Simulation summary

harmonic transition-state theory on optB88-vdW//rev-vdW-DF2 gives the step in which adsorbed WCl₅ and adsorbed Si react to give adsorbed WCl₄ and adsorbed SiCl on W(110) (remark: the same calculation in rev-vdW-DF2 missed its lab check on barriers; a lower minimum lies just before the saddle; only an estimate, as no saddle converged) a log10 of the site-normalized forward rate constant in s⁻¹ at unit coverages, 200 °C of 4.9, a log10 of the site-normalized forward rate constant in s⁻¹ at unit coverages, 300 °C of 6.3 and a log10 of the site-normalized forward rate constant in s⁻¹ at unit coverages, 400 °C of 7.3. harmonic transition-state theory on r2SCAN+rVV10//rev-vdW-DF2 predicts that SiCl₄* dissociation to SiCl₃* + Cl* at the (111) surface of rhodium (remark: the same calculation in rev-vdW-DF2 missed its lab check on barriers; the saddle is mainly another motion than the bond's breaking; the slab's lower magnetic state isn't used) has a log10 k_fwd (s⁻¹) at 200 °C of 9.6, a log10 k_fwd (s⁻¹) at 300 °C of 10.1, a log10 k_fwd (s⁻¹) at 400 °C of 10.4, a log10(k_rev/s⁻¹) at 300 °C, per site at unit coverages of -7.7 and a log10 of the reactive sticking probability at 300 °C of 0.0. harmonic transition-state theory on rev-vdW-DF2 gives Ta(NH₂)I* + H* → Ta(NH₂)* + HI* on the N-terminated ε-TaN(10-11) surface (remark: this method missed its lab check on barriers; only an estimate, as no saddle converged) a log10 of the site-normalized forward rate constant in s⁻¹ at unit coverages, 200 °C of -12.8, a log10 of the site-normalized forward rate constant in s⁻¹ at unit coverages, 300 °C of -8.3, a log10 of the site-normalized forward rate constant in s⁻¹ at unit coverages, 400 °C of -5.2 and a log10(k_rev/s⁻¹) at 300 °C, per site at unit coverages of 13.0. harmonic transition-state theory on optB88-vdW//rev-vdW-DF2 predicts that the elementary step SiH₃N(C(CH₃)(NCH₃))(CH₃)* → SiH₂N(C(CH₃)(NCH₃))(CH₃)* + H* on NiSi(111) with mixed Ni/Si termination (remark: the same calculation in rev-vdW-DF2 missed its lab check on barriers; the barrier may be too low, as DFT didn't follow the whole path; it probably has a faster way to split) has a log10 k_fwd (s⁻¹) at 200 °C of 12.3, a log10 k_fwd (s⁻¹) at 300 °C of 12.5, a log10 k_fwd (s⁻¹) at 400 °C of 12.6, a log10(k_rev/s⁻¹) at 300 °C, per site at unit coverages of 5.4 and a log10 of the reactive sticking probability at 300 °C of 0.0. harmonic transition-state theory on r2SCAN+rVV10//rev-vdW-DF2 gives decomposition of surface-bound CHCHC to C₂H₂* and a carbon adatom on Si-terminated C54 TiSi₂ (111) (remark: the same calculation in rev-vdW-DF2 missed its lab check on barriers; the saddle has no imaginary mode on a rigid slab) a log10 k_fwd (s⁻¹) at 200 °C of 0.3, a log10 k_fwd (s⁻¹) at 300 °C of 2.6 and a log10 k_fwd (s⁻¹) at 400 °C of 4.2. harmonic transition-state theory on RPBE//rev-vdW-DF2 predicts that the dissociation of adsorbed CH₃CH into adsorbed CH₃C and H on the N/Ti-terminated TiN(100) surface has a log10 k_fwd (s⁻¹) at 200 °C of 3.7, a log10 k_fwd (s⁻¹) at 300 °C of 5.4, a log10 k_fwd (s⁻¹) at 400 °C of 6.6 and a log10(k_rev/s⁻¹) at 300 °C, per site at unit coverages of 10.1. harmonic transition-state theory on optB88-vdW//rev-vdW-DF2 predicts that CH₂CHCHC* dissociation to CHCHCHC* + H* at the (111) surface of iridium (remark: the same calculation in rev-vdW-DF2 missed its lab check on barriers) has a log10 k_fwd (s⁻¹) at 200 °C of 7.6, a log10 k_fwd (s⁻¹) at 300 °C of 8.5, a log10 k_fwd (s⁻¹) at 400 °C of 9.2 and a log10(k_rev/s⁻¹) at 300 °C, per site at unit coverages of 7.9. harmonic transition-state theory on optB88-vdW//rev-vdW-DF2 gives Co(CH₂CHCH₂)* → Co* + CH₂CHCH₂* on the Co/Si-terminated CoSi(100) surface (remark: the same calculation in rev-vdW-DF2 missed its lab check on barriers; DFT didn't follow the whole path) a log10 k_fwd (s⁻¹) at 200 °C of 0.5, a log10 k_fwd (s⁻¹) at 300 °C of 2.6, a log10 k_fwd (s⁻¹) at 400 °C of 4.1 and a log10(k_rev/s⁻¹) at 300 °C, per site at unit coverages of 7.7.